Simulation summary

PET-MAD-S 1.6+D3(BJ) (machine-learned potential) gives tetragonal ordered InP0.5Sb0.5 (space group #115) a volume of 29.6 A^3/atom.

DFT (PBEsol) predicts that RuRhCo2 (space group P3m1) has a volume of 12.0 A^3/atom.